DFT results

Crystal & Case & Theory & Remark & VBM of the upper half of the slab vs. vacuum [eV] & Local LUMO energy in the slab's upper half (vacuum level as zero) [eV] \\
\hline
4H-SiC(0001), with one H on each top Si atom, after replacing 3.1 H per nm² by I & 0.98 nm² cell & HSE06//r²SCAN+rVV10 & on the hexagonally stacked one of this polytype's two terraces; r2SCAN+rVV10 missed its lab check on level shifts & -7.07 & -3.42 \\